DFT results

Formula  Theory  Number of electrons in occupied 3d states per Sc atom  Scandium 3d band centre (filled states only, Fermi level at zero) [eV]  Number of electrons in occupied 5d states per Pt atom  Platinum 5d band centre (filled states only, Fermi level at zero) [eV]  Number of electrons in occupied 3p states per Al atom  Aluminum 3p band centre (filled states only, Fermi level at zero) [eV]
Heusler ScPt2Al  r2SCAN  1.8  -3.40  9.0  -3.91  2.4  -4.13